Computed values

Formula  Symmetry  Case  Method  Density of states within about 0.4 eV of the Fermi energy [states/eV per atom]
Sc5Si2Sb  Fmmm  neutral Sb monovacancy, supercell of 32 atoms  r²SCAN  1.155
Ti3AlO  Cmcm  -  GGA-PBEsol  0.626
Sr2Rh4ZnSn3  P-4m2  neutral Zn-on-Sn antisite defect (4-fold site), supercell of 30 atoms  GGA-PBEsol  0.443
disilicon carbide  I-4m2  As atom occupying a Si lattice site (next to 4 C), site fraction 1/20  r²SCAN  0.145